DFT results

centrosymmetric orthorhombic (Pbcn) HfO2 with La dopants on 6.25% of the metal sites and dopant-compensating vacancies on 1.56% of the O sites (clamped to the polar phase's (111) plane at +3% biaxial strain, in its own lowest orientation, one quasi-random Hf30La2O63 cell) was studied in HSE06 on r2SCAN+rVV10 geometries (remark: not checked against measurements), where its energy relative to the polar Pca21 film equals -1.9 meV per formula unit. Within DFT-r2SCAN, t-Hf0.5Zr0.5O2:Mg (P42/nmc) with 6.25% Mg on the cation sublattice and 3.12% charge-compensating V_O on the O sublattice (clamped to the polar phase's (111) plane at +2% biaxial strain, in its own lowest orientation, one quasi-random Hf15Zr15Mg2O62 cell) (remark: the same calculation in r2SCAN+rVV10 missed its lab check; the tetragonal cell is distorted, and is tetragonal only on average) is found to have an energy relative to the polar Pca21 film of -6.4 meV per formula unit. La-doped monoclinic ZrO2 (P21/c) with La on 6.25% of cation sites and charge-compensating vacancies on 1.56% of O sites (clamped to the polar phase's (001) plane at -2% biaxial strain, in its own lowest orientation, one quasi-random Zr30La2O63 cell) was studied in DFT-PBEsol (remark: not checked against measurements), where its energy relative to the polar Pca21 film equals -15.2 meV per formula unit. Y-doped monoclinic ZrO2 (P21/c) with Y on 12.5% of cation sites and charge-compensating vacancies on 3.12% of O sites (clamped to the polar phase's (001) plane at -2% biaxial strain, in its own lowest orientation, one quasi-random Zr28Y4O62 cell) was studied in DFT-r2SCAN (remark: not checked against measurements; a more distorted form of the stress-free polar phase is lower), where its energy relative to the polar Pca21 film equals -31.2 meV per formula unit.